According to PBEsol ΔSCF on r2SCAN+rVV10 geometries, a Hf atom (in C9H24HfN3; bonded to 3 N, and to 3 O of the surface) of the adsorbed product of the step Hf(NEtMe)4 → Hf(NEtMe)3* + NEtMe* on bare monoclinic HfO2(-111) (coverage 0.76 per nm²) (remark: not checked against measurements; the product may have lower forms; less sure for a transition metal in a compound) has a core-level Hf 4f7/2 binding-energy shift (relative to Hf bonded to 4 N in gaseous Hf(NEtMe)4) of 1.00 eV.